Simulation summary

| Compound | System | Method | Remark | Result |
|---|---|---|---|---|
| Si₂Ge≡Ge• centre near the SiO2/relaxed Si0.5Ge0.5(001) interface | 0.5 Å into the Si0.5Ge0.5 from interface 2, total charge 0, reaction: Ge• + HF → Ge-F + H | RPBE | one path at one site in one model; the released atom ends up bonded, not free; not checked against measurements | energy change from the isolated neutral dangling bond and gaseous HF to the initial state 0.33 eV; transition-state energy relative to the isolated neutral dangling bond and gas-phase HF 1.27 eV; energy of the reaction-path end point relative to the neutral dangling bond and HF at infinite separation 0.20 eV |
| Si dangling bond backed by two O and one Si near the SiO2/Si(111) interface | 1.4 Å into the amorphous SiO2 from interface 1, total charge 0, reaction: Si• + HF → Si-F + H | HSE | one path at one site in one model; the released atom ends up bonded, not free; not checked against measurements | energy change from the isolated neutral dangling bond and gaseous HF to the initial state -0.05 eV; transition-state energy relative to the isolated neutral dangling bond and gas-phase HF 0.11 eV |